First-principles data

Calculations on the aqueous cleavage of the Si-O bond of SiF3-OSO2OH (a cluster model of SiO2 in sulfuric acid) by HF (3 further explicit waters, etchant at 1 mol/L, associative path) with PBE0-D3(BJ)/SMD//B3LYP-D4 (remark: this method missed its lab check; no saddle was found, so a constrained structure stands in for it) yield a Gibbs free energy of TS2 (Si–O bond cleavage with H transfer) relative to the separated reactants at 25 °C of -54.4 kJ mol⁻¹.
Calculations on the aqueous cleavage of the Si-O bond of Si(OH)3-OSiH3 (a cluster model of SiO2) by H3PO4 (3 further explicit waters, etchant at 1 mol/L, associative path) with ωB97M-V/C-PCM//B3LYP-D4 (remark: this method missed its lab check; in ωB97M-V/SMD it lies below a neighboring minimum, so is no barrier from that side) yield a ΔG‡(TS2, H transfer) measured from the separated reactants at 25 °C of 66.7 kJ mol⁻¹ and a Gibbs energy ΔG of the Si–O bond-breaking transition state TS3 at 25 °C referenced to infinitely separated reactants of 63.1 kJ mol⁻¹.
Calculations on the aqueous cleavage of the In-O bond of In(OH)2(H2O)-OZn(OH)(H2O)2 (a cluster model of an oxide of In, Ga, Zn or Sn, such as IGZO or ITO) by H3PO4 (3 further explicit waters, etchant at 1 mol/L, a path on which the metal first binds the new group) with LC-ωPBE-D3(BJ)/SMD//B3LYP-D4 (remark: this method missed its lab check; in ωB97M-V/SMD it lies below a neighboring minimum, so is no barrier from that side; includes the metal's uptake of water; the metal may hold too few waters; forms with a further bridge, which can be much lower, were left out) yield a ΔG‡(TS2, H transfer) measured from the separated reactants at 25 °C of -61.3 kJ mol⁻¹.
Calculations on aqueous hydrolysis of the silicon–nitrogen bond by H2O in silicon nitride modeled as the Si(NHSiH3)3-NH2 cluster (3 further explicit waters, in pure water, associative path) with ωB97M-V/SMD//B3LYP-D4 (remark: this method missed its lab check; in ωB97M-V/SMD it lies below a neighboring minimum, so is no barrier from that side) yield a relative free energy of TS2 at 25 °C (Si-N cleavage, separated reactants taken as zero) of 1.7 kJ mol⁻¹.
Calculations on F⁻-induced rupture of the Si–Si bond in the model SiGe cluster SiH(GeH3)(SiH3)-SiH3 in water (3 further explicit waters, etchant at 1 mol/L, associative path) with r2SCAN-D4/SMD//B3LYP-D4 (remark: this method missed its lab check; no saddle was found, so a constrained structure stands in for it) yield a free energy of the second transition state (Si–Si bond breaking) with respect to the isolated reactants at 25 °C of 112.2 kJ mol⁻¹.
Calculations on the aqueous cleavage of the Si-N bond of SiCl(OH)2-NHSiH3 (a cluster model of nitride with leftover Cl) by HF (3 further explicit waters, etchant at 1 mol/L, associative path) with PBE0-D3(BJ)/SMD//B3LYP-D4 (remark: this method missed its lab check; in ωB97M-V/SMD it lies below a neighboring minimum, so is no barrier from that side) yield a ΔG‡(TS2, H transfer) measured from the separated reactants at 25 °C of 7.9 kJ mol⁻¹.
Calculations on the H3PO4-aided reaction of Si(OH)3-NHSiH3 (SiN cluster model) with liquid water to break the Si-N bond (3 further explicit waters, etchant at 1 mol/L, associative path) with r2SCAN-D4/SMD//B3LYP-D4 (remark: this method missed its lab check; in ωB97M-V/SMD it lies below a neighboring minimum, so is no barrier from that side) yield a ΔG‡(TS2, H transfer) measured from the separated reactants at 25 °C of 12.4 kJ mol⁻¹.
With LC-ωPBE-D3(BJ)/SMD//B3LYP-D4, we obtain for the H3PO4-aided reaction of Si(NH2)3-NHSi(OH)3 (SiN cluster model) with liquid water to break the Si-N bond (3 further explicit waters, etchant at 1 mol/L, associative path) (remark: this method missed its lab check; in ωB97M-V/SMD it lies below a neighboring minimum, so is no barrier from that side) a relative Gibbs energy of TS2 (2 H transfers, 25 °C, separated reactants = 0) of -40.4 kJ mol⁻¹ and a Gibbs energy of the seventh transition state relative to the separated reactants (H transfer, 25 °C) of -82.7 kJ/mol.
With ωB97M-V/C-PCM//B3LYP-D4, we obtain for Si–O scission by HF(aq) + H3O⁺(aq) in the Si(OH)3-OGe(OH)3 cluster representing the oxide of SiGe (3 further explicit waters, etchant at 1 mol/L, its parts already together, associative path) (remark: this method missed its lab check; in ωB97M-V/SMD it lies below a neighboring minimum, so is no barrier from that side) a ΔG‡(TS2, H transfer) measured from the separated reactants at 25 °C of 27.8 kJ mol⁻¹.
With DLPNO-CCSD(T)/CBS//B3LYP-D4 plus ωB97M-V/SMD solvation, we obtain for the acid hydrolysis of the Si–C bond in Si(OH)3-CH2SiH3 (a cluster model of SiC or SiCO) by H3O⁺ in aqueous solution (2 further explicit waters, etchant at 1 mol/L, dissociative path) (remark: this method missed its lab check; no saddle was found, so a constrained structure stands in for it; probably too high, as the hydronium must stay beside the bond) a Gibbs energy of the second transition state relative to the separated reactants (Si-C breaks, 25 °C) of 139.1 kJ/mol.
With LC-ωPBE-D3(BJ)/SMD//B3LYP-D4, we obtain for the aqueous cleavage of the Si-O bond of Si(OH)2F-OSi(OH)3 (a cluster model of SiO2) by HF2⁻ with NH4⁺ (3 further explicit waters, etchant at 1 mol/L, its parts already together, associative path) (remark: this method missed its lab check; in ωB97M-V/SMD it lies below a neighboring minimum, so is no barrier from that side) a relative Gibbs energy of TS2 (2 H transfers, 25 °C, separated reactants = 0) of 41.0 kJ mol⁻¹.
With LC-ωPBE-D3(BJ)/SMD//B3LYP-D4, we obtain for the aqueous cleavage of the Si-N bond of Si(CH2SiH3)(OH)2-NHSiH3 (a cluster model of SiCN) by water (helped by H3PO4) (3 further explicit waters, etchant at 1 mol/L, associative path) (remark: this method missed its lab check; in ωB97M-V/SMD it lies below a neighboring minimum, so is no barrier from that side) a ΔG‡(TS2, H transfer) measured from the separated reactants at 25 °C of 24.7 kJ mol⁻¹.
Calculations on aqueous-phase scission of the vanadium–oxygen bond in VO(OH)2-OVO(OH)2 (a molecular model for V2O5) by H3PO4 (3 further explicit waters, etchant at 1 mol/L, a path on which the metal first binds the new group) with ωB97M-V/C-PCM//B3LYP-D4 (remark: this method missed its lab check; in ωB97M-V/SMD it lies below a neighboring minimum, so is no barrier from that side; includes the metal's uptake of water; the metal may hold too few waters; forms with a further bridge, which can be much lower, were left out) yield a ΔG‡(TS2, H transfer) measured from the separated reactants at 25 °C of 39.6 kJ mol⁻¹.
Calculations on the oxidation of the Ga–Sb bond in the GaSb cluster model Ga(OH)2(H2O)-SbH2 by H2O2 in aqueous solution (3 further explicit waters, etchant at 1 mol/L, multistep oxidation) with ωB97M-V/SMD//B3LYP-D4 (remark: this method missed its lab check; probably too high, as this functional overestimates saddles with a long O-O bond; includes the metal's uptake of water; the metal may hold too few waters) yield a Gibbs energy of the second transition state relative to the separated reactants (Ga-O forms, Sb-O forms, Ga-Sb breaks and O-O breaks, 25 °C) of 108.6 kJ/mol.
With DLPNO-CCSD(T)/CBS//B3LYP-D4 plus ωB97M-V/SMD solvation, we obtain for the aqueous cleavage of the Si-Si bond of SiH(SiH3)2-SiH3 (a cluster model of silicon) by NH2O⁻ (3 further explicit waters, etchant at 1 mol/L, associative path) (remark: this method missed its lab check; no saddle was found, so a constrained structure stands in for it) a free energy of the second transition state (Si–Si bond breaking) with respect to the isolated reactants at 25 °C of 63.4 kJ mol⁻¹.
Calculations on the aqueous cleavage of the B-O bond of B(OH)F-OSi(OH)3 (a cluster model of borosilicate glass) by HF (3 further explicit waters, etchant at 1 mol/L, associative path) with DLPNO-CCSD(T)/CBS//B3LYP-D4 plus ωB97M-V/SMD solvation (remark: this method missed its lab check; in ωB97M-V/SMD it lies below a neighboring minimum, so is no barrier from that side) yield a ΔG‡(TS2, H transfer) measured from the separated reactants at 25 °C of 13.4 kJ mol⁻¹.
Calculations on the oxidation of the Ga–Sb bond in the GaSb cluster model GaCl2(H2O)-SbH2 by Br2 in aqueous solution (3 further explicit waters, etchant at 1 mol/L, multistep oxidation) with r2SCAN-D4/SMD//B3LYP-D4 (remark: this method missed its lab check; no saddle was found, so a constrained structure stands in for it; includes the metal's uptake of water; the metal may hold too few waters) yield a G_rel(TS2) at 25 °C (Sb–Br bond making, isolated reactants = 0) of -148.7 kJ mol⁻¹.
With LC-ωPBE-D3(BJ)/SMD//B3LYP-D4, we obtain for the aqueous oxidation of the In-As bond of InCl2(H2O)-AsH2 (a cluster model of InAs) by H2O2 (3 further explicit waters, etchant at 1 mol/L, multistep oxidation) (remark: this method missed its lab check; no saddle was found, so a constrained structure stands in for it; includes the metal's uptake of water; the metal may hold too few waters) a relative free energy of TS2 at 25 °C (In-As cleavage, separated reactants taken as zero) of -253.4 kJ mol⁻¹.
Calculations on the aqueous-phase scission of the Si-C linkage by F⁻ in the SiF3-CH3 cluster representing a low-κ organosilicate dielectric (1 further explicit water, etchant at 1 mol/L, associative path) with ωB97M-V/C-PCM//B3LYP-D4 (remark: this method missed its lab check; the vibrations don't confirm a saddle; with so few waters the separated reactants lie too high, so the etchant seems too reactive) yield a G_rel(TS2) at 25 °C (Si–O bond making, isolated reactants = 0) of -14.6 kJ mol⁻¹.
Calculations on Si–Ge bond cleavage in SiH2(OH)-GeH3 (a cluster model of SiGe) by OH⁻ in aqueous solution (3 further explicit waters, etchant at 1 mol/L, associative path) with ωB97M-V/C-PCM//B3LYP-D4 (remark: this method missed its lab check; in ωB97M-V/SMD it lies below a neighboring minimum, so is no barrier from that side) yield a relative free energy of TS2 at 25 °C (Si-Ge cleavage, separated reactants taken as zero) of -7.9 kJ mol⁻¹.
With PBE0-D3(BJ)/SMD//B3LYP-D4, we obtain for the aqueous cleavage of the Si-O bond of Si(OH)-O at a corner of the cage Si4O6, whose other corners bear H (a cluster model of SiO2) by HF (3 further explicit waters, etchant at 1 mol/L, associative path) (remark: this method missed its lab check; in ωB97M-V/SMD it lies below a neighboring minimum, so is no barrier from that side) a Gibbs free energy of TS2 (Si–O bond cleavage with H transfer) relative to the separated reactants at 25 °C of 22.5 kJ mol⁻¹.
Calculations on the oxidation of the Ga–N bond in the GaN cluster model Ga(OH)2(H2O)-NH2 by H2O2 in aqueous solution (3 further explicit waters, etchant at 1 mol/L, multistep oxidation) with ωB97M-V/C-PCM//B3LYP-D4 (remark: this method missed its lab check; probably too high, as this functional overestimates saddles with a long O-O bond; includes the metal's uptake of water; the metal may hold too few waters) yield a ΔG‡ of TS2 measured from the separated reactants at 25 °C (N–O formation with Ga–N and O–O scission and H transfer) of 155.3 kJ mol⁻¹.
Calculations on the reaction SiF3-SiH3 + OH⁻ (Si-Si cleavage, aqueous, Si cluster model) (3 further explicit waters, etchant at 1 mol/L, associative path) with ωB97M-V/SMD//B3LYP-D4 (remark: this method missed its lab check; in ωB97M-V/SMD it lies below a neighboring minimum, so is no barrier from that side) yield a relative Gibbs energy of TS2 (2 H transfers, 25 °C, separated reactants = 0) of 16.2 kJ mol⁻¹.
Calculations on aqueous H2O2/H3O⁺ oxidation of the Ga-As bond in the GaAs model cluster Ga(OH)2(H2O)-AsH2 (3 further explicit waters, etchant at 1 mol/L, its parts already together, multistep oxidation) with LC-ωPBE-D3(BJ)/SMD//B3LYP-D4 (remark: this method missed its lab check; in ωB97M-V/SMD it lies below a neighboring minimum, so is no barrier from that side; includes the metal's uptake of water; the metal may hold too few waters) yield a relative Gibbs energy of TS2 (2 H transfers, 25 °C, separated reactants = 0) of -298.0 kJ mol⁻¹.